PBEsol gives the (010) surface of PdCu4 in C2/m (5.5 Å film) a surface formation energy of 1.84 J/m².